Computed values

[r2SCAN+rVV10] ordered W₀.₅Mo₀.₅S₂ (P-6m2): enthalpy of formation = -1.03 eV/atom
[PBE] ZrPd₄AuZn₂ (R-3m): density of states within about 0.2 eV of the Fermi energy = 0.554 states/eV per atom
[rev-vdW-DF2] B2 ruthenium aluminide (remark: without LO-TO splitting): highest Γ-point phonon frequency = 308 cm-1
[PBEsol] Au2GeS3 (Cc) (remark: doubtful): nearest-neighbor distance averaged over all atoms = 2.281 Å, ⟨d⟩ from the Au site to its 4 NNs = 2.549 Å